With GGA-PBEsol, we obtain for tetragonal Cd$_3$PbSe$_4$ (I-42m) a harmonic mean of the directional hole effective masses of 0.820 m₀, an arithmetic mean of the Voigt and Reuss shear moduli of 5.92 GPa, a Young's modulus (Voigt–Reuss–Hill average) of 17.03 GPa, a C$_{11}$ of 55.46 GPa, a C$_{12}$ of 42.86 GPa and a C$_{13}$ of 42.51 GPa. With r²SCAN, we obtain for Fe substituting for Mn (site 1 of 2) in BiInMn2O6 (R3) (1 in 8) a computed energy gap between occupied and unoccupied states of 0.000 eV. Calculations on a Zn$_\text{Hg}$ center (site 2 of 3) in triclinic Sn$_2$Hg$_3$Ag$_4$Se$_9$ (P1) (substitution level 1/6) with GGA-PBEsol yield a lattice parameter a of 7.348 angstrom, a lattice parameter b of 7.364 angstrom, a lattice constant c of 10.40 angstrom, a mean dopant–neighbour distance over the 4 closest atoms of 2.491 angstrom and a lattice volume change on a per-atom basis of -1.440 %. Calculations on Al4P2BiAs (I-4) with WC yield an electron band mass of 0.25 m₀. With PET-OMAD-S (machine-learned potential), we obtain for triclinic AlIn$_2$AsSb$_2$ (P1) a V/N of 30.4 Å³/atom. With GGA-PBEsol, we obtain for rhombohedral CuGePS (R3m) a softest optical mode frequency at q = 0 (negative if unstable) of 71.91 cm⁻¹. Calculations on vanadium substituting for tungsten (site 3 of 3) in tetragonal MoW$_5$ (P4/mmm) (substitution level 1/20) with BLYP (remark: doubtful: it includes the strain energy of another functional's geometry) yield an energy of substitution of -0.42 eV. With LDA, we obtain for Cr9LiSi17 (C2) a computed largest E$_g$ near the Fermi energy of 0.308 eV and a computed energy gap between occupied and unoccupied states of 0.000 eV.